Calculated properties

1. diamond-cubic Ge (Fd-3m), S on Ge's site next to interstitial F, at the measured lattice, charge +1, atom: Ge with 1 F at 1.90 Å and 3 Ge at 2.46 Å, 1.9 Å from the defect: HSE06 ΔSCF on r2SCAN geometries (remark: such values missed their lab check; one k-point can split like atoms by about 0.3 eV) Ge 2p core-level shift relative to the perfect crystal 0.71 eV
2. pseudomorphic Si0.5Ge0.5 layer on the Si(001) substrate, Ge atom (bonded to 2 Si at 2.38 to 2.40 Å and 2 Ge at 2.42 to 2.45 Å; 3.8 Å from the defect's centre; 2.1 Å into the Si0.5Ge0.5 from the interface) at a Ge vacancy (charge -1; spin moment 1 μB; 4.9 Å into the Si0.5Ge0.5 from the interface) in a stack: HSE06 ΔSCF (remark: atoms' shifts narrowly missed their lab check; one small model of the interface; the mean of any spin-split line) EB(Ge 2p, with defect) − EB(Ge 2p, same atom without defect) -0.29 eV